Simulation summary

- CSi$_3$ (P$\bar{4}$m2), (001) plane strained biaxially by +2.4%: DFT (r2SCAN) (remark: without LO-TO splitting) top optical phonon 604 cm⁻¹
- platinum magnesium cobalt oxide Pt$_2$MgCoO$_4$ (P2/m): MACE-MPA-0 (machine-learned potential) (remark: without LO-TO splitting) top optical phonon 491 cm⁻¹
- intermetallic Fe$_2$Co$_3$Ni$_2$ (I4mm): PET-OMat-S (machine-learned potential) (remark: without LO-TO splitting) top optical phonon 297 cm⁻¹
- ordered GaP$_{0.5}$As$_{0.5}$ (Pmn2$_1$), (001) plane strained biaxially by +2%: DFT (r2SCAN) (remark: without LO-TO splitting) top optical phonon 359 cm⁻¹